At the DFT-HSE06 level, cubic Rb2GeF6 (constrained to the Rb2PdF6 lattice) shows a calculated VBM–CBM gap of 8.69 eV.
At the PBE+D3(BJ) level, c-BP shows a calculated VBM–CBM gap of 1.24 eV. Measurements on it find a band gap of 2.0 eV (zinc blende).
At the LAK level, L12 Ti3Al [No. 221] shows a calculated VBM–CBM gap of 0.00 eV. Experiment gives Ti3Al (P63/mmc) a band gap of 0 eV (metallic, no gap).
According to B3PW91, zinc-blende ZnSe [F-43m] (at 0.5 GPa) has a calculated VBM–CBM gap of 2.59 eV. Experiment gives ZnSe (F-43m) at ambient pressure a band gap of 2.67 eV (300 K, direct).